Calculated properties

SrNbIr2Al in I-4m2, Zr substituting for Nb, 1 in 5 by SG4 → substitutional energy -0.73 eV
rhombohedral Ge6SnTe8 in #148 by N12 (remark: doubtful: it includes the strain energy of another functional's geometry) → ΔHf -0.04 eV atom⁻¹
tetragonal HfNiAs2 in #129 by PET-OMat-S (machine-learned potential) → ΔHf -0.64 eV atom⁻¹
rutile SnO2 in P42/mnm by WC → calculated widest gap in the density of states around EF 0.963 eV, calculated electronic gap between occupied and empty levels 0.963 eV; vs lab value: band gap = 3.5 eV (approximate)
YbPtSb in F-43m, (110) surface, 4.6 Å film by SOGGA → density of states N(E) averaged over approximately EF ± 0.2 eV 0.709 states/eV per atom
triclinic BiBaO3 in #2, Sb replacing Bi (site 2 of 2), 1 in every 6 substituted by r²SCAN → density of states N(E) averaged over approximately EF ± 0.4 eV 0.017 states/eV per atom
tetragonal Al2Ru3Mo in #123, Ni replacing Al, 1 in every 8 substituted by r2SCAN+rVV10 (remark: doubtful) → substitutional energy 2.41 eV
cubic Ni6Y2B in #225, (111)-oriented surface, 8.9-Å-thick slab by vdW-DF3-opt2 (remark: doubtful: it includes the strain energy of another functional's geometry) → surface energy γ 1.56 J/m²
trigonal CrNbP in #157, As replacing P (next to 6 Cr and 3 Nb), 1 in every 9 substituted by PET-OMat-S (machine-learned potential) → substitutional energy 1.30 eV
trigonal ZnCdMg2O4 in #156 by GGA-PBEsol → C33 173.1 GPa, C44 26.29 GPa, Poisson's ratio νH in the Hill approximation 0.377, aggregate compressional wave velocity VP 5.849 km s⁻¹, polycrystalline transverse sound velocity 2.596 km s⁻¹, Debye temperature from elastic constants 372.3 K
Zr2Pt2Ga in C2/c, (100) surface, 17.7 Å film by GGA-PBEsol → work function 3.91 eV
InNb2C MAX phase, neutral vacancy on the C sublattice, 32-atom cell, chemical potentials of the pure elements by MACE-MPA-0 (machine-learned potential) → energy of formation 2.47 eV
PtV2Se6 in C2/m by HSE06+D3(BJ) → magnetic moment 0.27 Bohr magnetons per atom
WMo5C3 in Cm, neutral W vacancy, 36-atom cell, from the pure elements by GGA-PBEsol → energy of formation 2.60 eV
rhombohedral PbNiF6 in #148, Bi replacing Pb, 1 in every 4 substituted by r²SCAN → cell parameter a 5.117 Å, lattice parameter c 14.28 Å, mean dopant–neighbour distance over the 6 closest atoms 2.219 Å, change in cell volume per atom 1.069 %
monoclinic In2Sc3YN6 in #5, Hg replacing In (site 1 of 2), 25% Hg substitution by r²SCAN → cell parameter a 5.656 Å, cell length b 9.974 Å, lattice parameter c 5.598 Å, mean dopant–neighbour distance over the 6 closest atoms 2.434 Å, change in cell volume per atom 0.876 %
tetragonal Pd4Pt2Y2B in #139, neutral H at an interstitial site, supercell of 36 atoms by r²SCAN → density of states N(E) averaged over approximately EF ± 0.4 eV 0.358 states/eV per atom
hexagonal LuTeH in #187, (11-20)-oriented surface, 3.9-Å-thick slab by SCAN+rVV10 → E_vac − E_VBM 5.88 eV
MgLaSn in I4/mmm by GGA-PBEsol → average volume per atom 27.9 Å³/atom
monoclinic In2Ba3AsP3 in #8 by DFT-LDA (remark: doubtful: it includes the strain energy of another functional's geometry) → E_mix (ref. Ba3In2As4 and Ba3In2P4, both C2/m) 11.67 meV/atom
wolframite-type ScTaO4 in P2/c, Gd substituting for Sc, 1 in 4 by PET-OMat-S (machine-learned potential) → substitutional energy 0.17 eV
stannite-type HgCu2SiTe4, Cl replacing Te, 1 in every 16 substituted by WC (remark: doubtful: the moment doesn't fit the electron count, so bands are partly filled on this k-mesh) → total magnetic moment per cell 0.843 μ_B, largest local magnetic moment (spin contribution) 0.340 μ_B
orthorhombic Al4CuRuW2 in #25, neutral vacancy on the Al sublattice (next to 6 Al, 2 Ru and 4 W), supercell of 32 atoms by r²SCAN → density of states N(E) averaged over approximately EF ± 0.4 eV 0.463 states/eV per atom
tetragonal NbZrN in #129 by r²SCAN → ΔHf -1.27 eV atom⁻¹